First-principles data

[r2SCAN + Landauer transport] F at the Σ5(001) twist GB in fcc Ir, solute in place of Ir, solute density per area 1.35 nm⁻² (remark: this method missed its lab check on pure metals' clean boundaries; may not be converged): solute contribution to the specific grain boundary resistance = 0.050 fΩ m², ASR (area-specific resistance) = 0.654 fΩ m², ⟨R⟩, average electron reflection probability = 57.0 %, ballistic Landauer conductance per unit area = 0.8716 ×10¹⁵ S/m²
[LAK + Landauer transport] F impurity at the hcp Ru (11-22)[1-100] symmetric tilt GB, solute in place of Ru, solute density per area 1.06 nm⁻² (remark: the same calculation in r2SCAN missed its lab check on pure metals' clean boundaries; may not be converged): solute contribution to the specific grain boundary resistance = 0.095 fΩ m², ASR (area-specific resistance) = 0.488 fΩ m², ⟨R⟩, average electron reflection probability = 45.2 %, ballistic Landauer conductance per unit area = 0.9244 ×10¹⁵ S/m²
[r2SCAN + Landauer transport] P at the Σ13 (510)[001] symmetric tilt grain boundary in fcc Cu, substituting for Cu, 1.02 solute atoms per nm² (remark: this method missed its lab check on pure metals' clean boundaries; may not be converged): solute contribution to the specific grain boundary resistance = 0.092 fΩ m², ASR (area-specific resistance) = 0.204 fΩ m², ⟨R⟩, average electron reflection probability = 18.7 %, ballistic Landauer conductance per unit area = 0.9178 ×10¹⁵ S/m²
[LAK + Landauer transport] Cu segregated to the Σ3 (112)[1-10] coherent twin STGB in body-centred cubic W, solute in place of W, solute density per area 2.71 nm⁻² (remark: the same calculation in r2SCAN missed its lab check on pure metals' clean boundaries; may not be converged): solute contribution to the specific grain boundary resistance = 0.44 fΩ m², ASR (area-specific resistance) = 1.54 fΩ m², ⟨R⟩, average electron reflection probability = 53.0 %, ballistic Landauer conductance per unit area = 0.3439 ×10¹⁵ S/m²